At the DFT (PBEsol) level, a (110)-oriented Ge-I surface (10.1 Å layer with hydrogen surface passivation) shows a computed E_g (direct) of 1.009 eV.

According to DFT (PBE), a (001)-oriented surface of stishovite (O₂Si) (6.7 Å thick) has an electron affinity (EA) of 4.4 eV. In the lab, O2Si (amorphous) shows an electron affinity of 0.9 eV (300 K, approximate).